crystal; space group; system; functional; result
MoVS4; P-6m2, no. 187; -; r2SCAN+rVV10; magnetic moment per atom 0.2 μB/atom
Mo2Co; Fm-3m, no. 225; under 3 GPa pressure; SCAN; "density of states within about 0.2 eV of the Fermi energy 1.133 states/eV per atom; average v_F 3.532 10⁵ m/s"